[DD-PBE0 on HSE06 geometries] 4H-SiC, O interstitial defect next to a native C interstitial, 4H polytype, charge -1, spin 1/2, about Cs symmetry, nucleus: Si with 4 C at 1.82 to 1.93 Å and 1 O at 1.93 Å, 1.82 Å from the atom with the most spin: spin-up minus spin-down electron count in the atom's Voronoi cell = 0.025 electrons